Simulation summary

When C16H38N4O4 (space group P-1) is calculated with r2SCAN+rVV10, the mean Bader charge (C) is 0.34 e, the mean Bader charge (H) is 0.13 e, the mean Bader charge (O) is -1.24 e and the mean Bader charge (N) is -1.34 e.

When AlMg3Y4 (space group R-3m) is calculated with r²SCAN, the formation energy is -0.2 eV/atom.